At the GW (G0W0@PBE) level, tetragonal SnSiO<sub>4</sub> (I4<sub>1</sub>md) shows a theoretical band gap of 4.72 eV.

At the LDA (VWN) level, α-BeCl2 (Ibam) (+2% biaxial strain in the (100) plane) shows a theoretical band gap of 6.06 eV.

According to BLYP, orthorhombic RuVO<sub>4</sub> (Cmmm) ((001) plane strained biaxially by -1.5%) has a theoretical band gap of 0.00 eV.

According to HSE06@PBE, tetragonal Sr<sub>2</sub>SnZrO<sub>6</sub> (P4/mmm) has a theoretical band gap of 5.45 eV.